Calculated properties

| Formula | Space group | System | Functional | Lattice strain Δd/d_0 of the (110) planes [%] |
|---|---|---|---|---|
| YAg2Zn2 | I4/mmm, #139 | biaxially strained by +2.4% in the (110) plane | r2SCAN | -1.730 |
| stannite Cu2CdSiTe4 | I-42m, #121 | biaxially strained by +3% in the (110) plane | r2SCAN | -2.063 |
| Ga2Se2Te | I4_1md, #109 | biaxially strained by -3% in the (110) plane | HSE06 | 2.218 |
| rutile tin(IV) oxide | - | biaxially strained by +1.2% in the (110) plane | r2SCAN | -0.452 |